Calculated properties

1. InAl<sub>3</sub>P<sub>2</sub>As<sub>2</sub> (P-4m2, No. 115), substitutional Si impurity at the Al site (next to 2 As and 2 P), 1 in 12: HSE06 (remark: doubtful: differences from other cells or methods may come from unequal k-meshes, smearings or other settings) computed max. energy gap near E<sub>F</sub> 1.539 eV
2. BaO<sub>6</sub>Cl<sub>2</sub> (Fdd2, No. 43), substitutional Se impurity at the Cl site, 1 in 8: r2SCAN computed max. energy gap near E<sub>F</sub> 4.621 eV, computed highest occupied to lowest unoccupied eigenvalue gap 1.197 eV
3. Sc<sub>2</sub>ZnO<sub>4</sub> (R3m, No. 160), neutral Zn-on-Sc antisite (4-fold site), 28-atom cell: HSE06 computed max. energy gap near E<sub>F</sub> 4.417 eV, computed highest occupied to lowest unoccupied eigenvalue gap 0.000 eV, total magnetic moment per cell 1 Bohr magnetons, maximum local spin moment 0.166 Bohr magnetons
4. AcScTeO<sub>6</sub> (P312, No. 149), neutral O monovacancy, 27-atom cell: DD-RSH-CAM computed max. energy gap near E<sub>F</sub> 5.062 eV, computed highest occupied to lowest unoccupied eigenvalue gap 5.062 eV
5. PtN2 (Pa-3): DD-PBE0 computed max. energy gap near E<sub>F</sub> 1.787 eV, computed highest occupied to lowest unoccupied eigenvalue gap 1.787 eV
6. CuC<sub>3</sub>NH<sub>4</sub>I, 2D sheet: HLE17 (remark: doubtful) computed max. energy gap near E<sub>F</sub> 1.262 eV
7. Y2C3N6 (P-1), Au substituting for Y, 1 in 6: HSE06 computed max. energy gap near E<sub>F</sub> 2.036 eV, computed highest occupied to lowest unoccupied eigenvalue gap 1.116 eV
8. thortveitite (Sc2Si2O7) (C2/m), Ru substituting for Sc, 1 in 8: DD-RSH-CAM computed max. energy gap near E<sub>F</sub> 5.429 eV, computed highest occupied to lowest unoccupied eigenvalue gap 5.429 eV, total magnetic moment per cell 1 Bohr magnetons, maximum local spin moment 0.782 Bohr magnetons